| compound | symmetry | system | functional | calculated band gap [eV] |
|---|---|---|---|---|
| Ba₂LaTaO₆ | C2/m, no. 12 | -2% (001) biaxial strain | PBEsol0 | 5.7 |